DFT results

formula  space group  theory  ΔEf [eV/atom]
Cd4Zn4S7Se  P3m1, #156  PET-OMat-S+D3(BJ) (machine-learned potential)  -0.72
Heusler MgNi2Sb  -  RPA@r2SCAN  -0.25
Y2AgSn  Fm-3m, #225  rev-vdW-DF2  -0.55
CsK2Co3Se6  C2/m, #12  PET-OMat-S (machine-learned potential)  -0.53